Task: estimate the r²SCAN+rVV10 result for the (10-11) surface of Sr3Mg2Cu2Sb4 (space group P-3m1) (ending in Cu over Sb, Sr, Mg and Sb).
Answer: surface energy γ 0.7 J/m^2

Task: estimate the r²SCAN+rVV10 result for a (101)-oriented surface of C3H6KO7P (space group No. 19) (terminated by H (out of KH), with H (out of HC), HO2 (out of KHO3), KO (out of KHO3), O, C (out of HC), P, C, H, K (out of KH) and H beneath).
Answer: surface energy γ 0.3 J/m^2

Q: What does r²SCAN+rVV10 give for a (0001)-oriented surface of CuSbSr (space group No. 194) (terminated by a half-occupied layer of Sr, with CuSb beneath)?
A: The surface energy γ is 1.1 J/m^2.

Task: estimate the r2SCAN result for a (0001)-oriented surface of Al2TaTi3 (space group No. 164) (terminated by a half-occupied layer of Ti, with Al beneath).
Answer: surface energy γ 2.3 J/m^2

Q: What does r2SCAN give for a (001)-oriented surface of arsenopyrite (AsFeS) (As-terminated, with S beneath)?
A: The surface energy γ is 1.2 J/m^2.

Task: estimate the r2SCAN result for a (01-12)-oriented surface of Nb7Ni6 μ phase (NbNi2-terminated, with Nb beneath).
Answer: surface energy γ 2.6 J/m^2

Task: estimate the r2SCAN result for a (21-30)-oriented surface of CuErSn (space group No. 194) (terminated by Cu (out of CuSn), with Sn (out of CuSn) and 2 Er beneath).
Answer: surface energy γ 1.5 J/m^2

Task: estimate the r2SCAN result for a (010)-oriented surface of CFLa (space group No. 12) (CFLa-terminated, with CFLa beneath).
Answer: surface energy γ 1.0 J/m^2